Calculated properties

| formula | case | theory | remark | result |
|---|---|---|---|---|
| clean β-Ga2O3(010) surface | O atom (in C2H3O2; bonded to C, and to Ga of the surface; one of 2 alike) of reacted acetic acid (split into C2H3O2 (on Ga) and H (on O)), surface coverage 0.73 nm⁻² | r²SCAN ΔSCF on r²SCAN+rVV10 geometries | its lab check passed, but had no case like this; the surface is metastable, as it has a lower form; other products may be lower | E_B(O 1s) (adsorbate-free surface E_vac = 0, calibrated to one experimental line) 538.56 eV; O 1s chemical shift referenced to the substrate's own O 1s line 2.22 eV; O 1s CLS in the initial-state approximation, relative to the substrate peak 1.25 eV; O 1s final-state shift vs. the substrate line 0.97 eV |
| freestanding (111)-oriented Hf0.5Zr0.5O2 thin film 5 cation layers thick, cut from the ferroelectric orthorhombic Pca2_1 phase | polar axis along c, alternating Hf and Zr planes, 1 HF adsorbed per 45 Å² surface cell on each side | r²SCAN+rVV10 | not checked against measurements; sensitive to the arrangement of H; the k-mesh can miss a band edge | bulk-based EA of the positively polarized surface 2.58 eV; depth of the bulk conduction band minimum below the vacuum level of the negative polar face 4.08 eV |
| gaseous [SrCl2]2 | - | PBE0-D3(BJ) | - | d_min(Sr-Cl), central atom to ligand 2.607 Å; d_max(Sr-Cl), center to ligand 2.913 Å; intrinsic atomic orbital charge on the central Sr 1.77 e; net Bader charge on the Sr center 1.63 e; M···M distance (M = central atom) 3.583 Å |
| dried a-SiO2 with strained, exposed Si atoms and 1.4 free OH groups per nm² | O atom (in C4H10O3P; bonded to P; accepting an H bond from O) of reacted BuPO3H2 (split into C4H10O3P (on Si) and H (on O)), surface coverage 0.69 nm⁻² | r²SCAN+rVV10 | one small patch, and a learned potential made the glass; the surface is metastable, as it has a lower form; other products may be lower | bonded O–P distance 1.48 Å; H···A contact length of the accepted hydrogen bond (D = O) 1.77 Å; vertical distance above the highest heavy atom of the adsorbate-free surface 1.0 Å |
| IrF2* + H* → IrF* + HF* step on the (111) surface of Ir | - | optB88-vdW//rev-vdW-DF2 | the same calculation in rev-vdW-DF2 missed its lab check | activation energy relative to the separately adsorbed reactants 0.32 eV |
| Si(111), with one OH on each top Si atom | recoil ejection of Si(OH) from the surface, single 7.871 eV recoil event, entire Si(OH) fragment knocked perpendicularly away from the surface, initially held by 3 Si–Si bonds with its Si atom 2.15 Å lower than the highest atom, lateral cell area 1.15 nm², 0 K | r²SCAN molecular dynamics | - | net spin moment inside the atomic spheres of the Si(OH) at 8.8 fs 0.00 μ_B; net spin moment inside the atomic spheres of the Si(OH) at 19.3 fs 0.00 μ_B; net spin moment inside the atomic spheres of the Si(OH) at 31.3 fs 0.16 μ_B; net spin moment inside the atomic spheres of the Si(OH) at 47.8 fs 0.10 μ_B; net spin moment inside the atomic spheres of the Si(OH) at 67.3 fs 0.12 μ_B; net spin moment inside the atomic spheres of the Si(OH) at 88.3 fs 0.20 μ_B |
| otherwise H-covered Ge(110) | reaction Cl* + H* → HCl(g) (recombinative desorption) at two bonded surface atoms (Ge-Cl and Sn-H), 1.36 nm² cell | transition-state theory on RPBE//r²SCAN+rVV10 | r2SCAN+rVV10 missed its lab check on barriers | log10 of the rate constant in s⁻¹ at 300 °C 0.2; log10 of the rate constant in s⁻¹ at 400 °C 2.2; log10 of the rate constant in s⁻¹ at 500 °C 3.6 |
| pristine RuAl (110) facet | surface Al atom (bonded to 6 Ru and 3 Al, and to N of the adsorbate; 0.2 Å above the adsorbate-free surface's top heavy atom) beside intact adsorbed ZrCp(NMe2)3, surface coverage 1.00 nm⁻² | r²SCAN ΔSCF on r²SCAN+rVV10 geometries | its lab check passed, but had no case like this; its calibration, in a metal, may not carry over | E_B(Al 2p3/2) (E_F = 0, calibrated to one experimental line) 72.24 eV |